compound	symmetry	functional	result
RbSbTe2	R-3m	r²SCAN+rVV10 shifted to the HSE06 gap	refractive index at 589 nm (across c) 5.31; refractive index at 589 nm (along c) 3.66
KErW2O8	C2/c	DFT-r2SCAN	mean Bader charge (K) 0.88 e; mean Bader charge (Er) 2.29 e; mean Bader charge (W) 3.08 e; mean Bader charge (O) -1.17 e